Computed values

r2SCAN+rVV10 gives VWP₂Cl₂ (P6̄m2) (remark: doubtful: the k-mesh, or the interpolation on it, may be too coarse) a density of states within about 0.2 eV of the Fermi level of 0.657 states/eV per atom.
DFT-r2SCAN gives BiGaPAs (Pmm2) a density of states within about 0.2 eV of the Fermi level of 0.239 states/eV per atom and a mean Fermi velocity of 5.395 10⁵ m/s.
MS2 predicts that ZrMoN₂ (P6̄m2) has a density of states within about 0.2 eV of the Fermi level of 0.452 states/eV per atom and a mean Fermi velocity of 2.597 10⁵ m/s.
DFT-PBEsol gives Th₂AsPTe₂ (P4̄m2) a density of states within about 0.2 eV of the Fermi level of 0.271 states/eV per atom.
LAK predicts that siderite (FeCO3) (R-3c) (+1.6% biaxial strain in the (0001) plane, other dimensions held) has a density of states within about 0.2 eV of the Fermi level of 0.814 states/eV per atom, a spin polarisation near the Fermi level of -100 % and a largest spin moment on one atom of 3.698 μB. Measurements on unstrained FeCO3 (calcite type, R-3c) find an ordered moment of 5 μB (for Fe, neutron diffraction).
LAK gives YPt₂InP (P4/nmm) (external pressure of 15 GPa) a density of states within about 0.2 eV of the Fermi level of 0.441 states/eV per atom.
DFT-PBEsol gives Lu₂IrNi (Fm3̄m) (constrained to the Dy₂IrNi lattice) a density of states within about 0.2 eV of the Fermi level of 0.506 states/eV per atom, a mean Fermi velocity of 6.257 10⁵ m/s and a largest spin moment on one atom of 0.000 μB.
r2SCAN+rVV10 predicts that ScTi6V (P-6m2) has a density of states within about 0.2 eV of the Fermi level of 0.943 states/eV per atom.
DFT-PBEsol predicts that HfTa₂C₃ (I4/mmm) has a density of states within about 0.2 eV of the Fermi level of 0.286 states/eV per atom, a shear modulus (Hill average) of 223.7 GPa, a Young's modulus (Hill average) of 541.8 GPa, an elastic constant C11 of 587.5 GPa, an elastic constant C12 of 228.2 GPa and an elastic constant C13 of 117.4 GPa.
r2SCAN+rVV10 predicts that A15 Nb₃Sb (+2% isotropic strain within the (111) plane) has a density of states within about 0.2 eV of the Fermi level of 0.516 states/eV per atom.
WC gives GeSi₂C₂Sn (Imm2) a density of states within about 0.2 eV of the Fermi level of 0.251 states/eV per atom.
DFT-PBE predicts that AlNbC₂ (P6̄m2) has a density of states within about 0.2 eV of the Fermi level of 0.297 states/eV per atom and a mean Fermi velocity of 4.123 10⁵ m/s.
DFT-PBEsol gives Ta₂Br (C2/m) (constrained to the Ta₂Cl lattice) a density of states within about 0.2 eV of the Fermi level of 0.606 states/eV per atom and a mean Fermi velocity of 4.514 10⁵ m/s.
DFT (LDA) predicts that Sr₂TiMnS₆ (Fm3̄m) has a density of states within about 0.2 eV of the Fermi level of 0.332 states/eV per atom, a spin polarisation near the Fermi level of -27.43 % and a largest spin moment on one atom of 2.288 μB.
DFT-r2SCAN gives MnCoPd₃Ni₃ (P4̄m2) (-3% isotropic strain within the (001) plane) a density of states within about 0.2 eV of the Fermi level of 0.666 states/eV per atom, a spin polarisation near the Fermi level of -58.74 %, a largest spin moment on one atom of 3.986 μB, an energy relative to the unstrained cell of 21.57 meV/atom and a mean in-plane stress, positive in tension of -9.369 GPa.
DFT-PBEsol predicts that Pb₂HfNbO₆ (P4/mmm) has a density of states within about 0.2 eV of the Fermi level of 0.432 states/eV per atom.